First-principles data

Calculations on La at the Hf position complexed with Mg at the Hf position in ordered Hf₀.₅Zr₀.₅O₂ (Pc) (polar orthorhombic phase, Hf and Zr in alternate (001) planes, charge 0, spin 1/2, about C1 symmetry, nucleus: Mg with 6 O at 2.00 to 2.27 Å, part of the defect, 3.09 Å from the atom with the most spin) with HSE06 (remark: a lower, rearranged state exists) yield a ²⁵Mg quadrupolar coupling constant CQ of 9.44 MHz, a quadrupolar asymmetry parameter ηQ of 0.28 and an integrated spin magnetization in the atom's Voronoi volume of 0.001 electrons.